{"formula": "C3S2", "sg": "Cmce", "xc": "HSE06+D3", "lattice constant a [Å]": 6.561, "lattice constant b [Å]": 5.295, "lattice constant c [Å]": 13.47, "density [g/cm³]": 1.421, "mean distance to the nearest neighbour [Å]": 1.380, "shortest distance from S to its first shell of neighbours [Å]": 1.542}